Calculated properties

compound & symmetry & system & method & remark & result \\
\hline
Ga$_4$CN$_2$O & No. 121 & - & HSE06 & doubtful: it includes the strain energy of another functional's geometry & ΔE$_f$ -0.62 eV atom⁻¹ \\
rock-salt CaSe & No. 225 & uniaxial strain ε = +1.5% along [111] & optB88-vdW & - & strain energy 1.371 meV/atom; stress along the uniaxial loading direction (positive for tension) 1.106 GPa \\